DFT results

crystal	space group	system	method	cell volume per atom [Å3/atom]
hexagonal WVSe4	P-6m2, No. 187	-	r2SCAN+rVV10	21
monoclinic RuLa4	C2/m, No. 12	-	r²SCAN	35
monoclinic V24GaBi7O72	C2, No. 5	spin polarization neglected	r²SCAN	15
monoclinic InBiO4	P2/c, No. 13	-	r²SCAN	13